Calculations on Zr₈WMo₁₅O₆₄ (Cm) with DFT-HSE06 yield a calculated bandgap of 4.5 eV.